Computed values

Within r2SCAN+rVV10, Ba2InGaS5 (Cmc21) is found to have a VB1–VB2 splitting of 0.03 eV.

RbTaSBr₄ (C2) was studied in r2SCAN+rVV10, where its VB1–VB2 splitting equals 0.02 eV.

Within r2SCAN meta-GGA, Sr₇GeN₆ (Pbcn) is found to have a VB1–VB2 splitting of 0.00 eV.

Within r2SCAN+rVV10, SbI₃Br₂Cl₆ (P-1) is found to have a VB1–VB2 splitting of 0.20 eV.

Cs3Tm2YS6 (C2/m) was studied in r2SCAN+rVV10, where its VB1–VB2 splitting equals 0.00 eV.

Within r2SCAN meta-GGA, RbSeO₃F (Pnma) is found to have a VB1–VB2 splitting of 0.00 eV.

Within r2SCAN+rVV10, CsLaMgI6 (P312) is found to have a VB1–VB2 splitting of 0.00 eV.

Within r2SCAN meta-GGA, Ba₃Lu₄O₉ (R3) is found to have a VB1–VB2 splitting of 0.00 eV.